Computed values

We ran r2SCAN+U on orthorhombic Cu$_{3}$AsO$_{4}$ [Pmn2$_{1}$] and found that its ΔE$_{f}$ is -0.92 eV per atom.